Simulation summary

| Formula | Symmetry | System | Functional | Resistivity at 300 K [μΩ cm] |
|---|---|---|---|---|
| SrAu2Si2 | I4/mmm | cell parameters taken from SrCu2Si2 | r2SCAN | 8.2 |
| ordered Zr3In0.5Ga0.5 | Pm-3 | - | PBEsol | 53.4 |
| NbAu2 | P6/mmm | - | PBEsol | 14.4 |
| NbAl | P63/mmc | - | PBEsol | 19.9 |